Calculations on a surface Co atom (bonded to H and 9 Co; level with the adsorbate-free surface's top heavy atom; one of 3 alike) beside reacted HI (split into I (on Co) and H (on Co)) on adsorbate-free Co (0001) facet (coverage 1.19 per nm²) with r2SCAN ΔSCF on r2SCAN+rVV10 geometries (remark: its lab check passed, but had no case like this; other products may be lower; about the mean of a spin-split line) yield a core-level Co 2p3/2 binding-energy shift (relative to the substrate's own line) of -0.06 eV, an initial-state part of the Co 2p3/2 shift (relative to the substrate's own line) of -0.09 eV and a final-state (screening) part of the Co 2p3/2 shift (relative to the substrate's own line) of 0.03 eV.